{"compound": "Mn5Co", "space_group": "Pmmm", "method": "PBEsol", "density [g/cm³]": 8.967, "mean distance to the nearest neighbour [Å]": 2.282, "lattice constant a [Å]": 2.415, "lattice constant b [Å]": 3.839, "lattice constant c [Å]": 6.664, "mean distance from the Mn site to its 8 nearest neighbours [Å]": 2.406}
{"compound": "intermetallic Co₁₀CuNi", "space_group": "Cm", "method": "MS-B86bl", "magnetic moment [μB/atom]": 1.48}
{"compound": "intermetallic Pt₃Pd₄", "space_group": "R3", "method": "EAM (force field)", "bulk modulus [GPa]": 265}
{"compound": "beryllium zinc sulfide (BeZn₄S₅)", "space_group": "R3m", "method": "PET-OMat-S (machine-learned potential)", "volume [Å³/atom]": 19.1}
{"compound": "Na2SrBe2F8", "space_group": "R-3m", "system": "+1.2% shear strain between [11-20] and [1-100]", "method": "HSE06", "remark": "doubtful", "hole mass (harmonic mean over directions) [m_e]": 4.987}
{"compound": "intermetallic VWMoMn", "space_group": "P4₂/mmc", "system": "-0.5% [001] uniaxial strain", "method": "r2SCAN", "lattice constant a [Å]": 4.284, "lattice constant c [Å]": 6.032, "density [g/cm³]": 11.57, "mean distance to the nearest neighbour [Å]": 2.620, "shortest distance from Mn to its first shell of neighbours [Å]": 2.620, "longest distance from Mn to its first shell of neighbours [Å]": 2.620}
{"compound": "rubidium silver gold selenide (RbAg₂AuSe₂)", "space_group": "C2/m", "method": "HSE06", "formation energy [eV/atom]": -0.54}
{"compound": "intermetallic Hf₂Sn", "space_group": "I4/mmm", "system": "+1.5% equibiaxial strain in (001)", "method": "HSE06", "volume [Å³/atom]": 22.2}